HSE06 on r2SCAN geometries gives an O atom (bonded to 2 In and 2 Zn; 2.77 Å from the defect) at an O vacancy holding one H (charge +1; as H on metal; the missing O was bonded to 3 In and 1 Zn; nearest metals In at 2.1 Å, In at 2.2 Å, In at 2.5 Å, Zn at 2.7 Å and In at 3.6 Å) in amorphous InZnO_x (In/Zn = 2/1) (remark: such values missed their lab check; a learned potential made the glass; includes a lasting rearrangement of the glass) a ¹⁷O quadrupole coupling C_Q (eQV_zz/h) of 2.53 MHz.
HSE06 on r2SCAN geometries predicts that an O atom (bonded to 3 Ga at 1.90 to 2.12 Å) in amorphous Ga₂O₃ (quenched sample no. 7, free of defects) (remark: such values missed their lab check; a learned potential made the glass) has a ¹⁷O quadrupole coupling C_Q (eQV_zz/h) of 5.41 MHz.